a single Pt adatom on Cu(100) under 1.5% of biaxial tension; DFT (PBEsol) (remark: not checked against measurements); hopping diffusion barrier in the easiest direction: 1.071 eV; barrier for exchange with a surface atom: 0.631 eV
single Cu adatom on a coherently strained Rh bilayer on a substrate of Ru(0001); DFT (PBEsol) (remark: not checked against measurements; the added element's arrangement is assumed); hopping diffusion barrier in the easiest direction: 0.116 eV